Calculated properties

Calculations on orthorhombic Cs1 F6 Mo1 [Immm, orthorhombic] with HSE06 yield a sizes of the largest moments within atomic spheres (Mo) of 0.53 μB.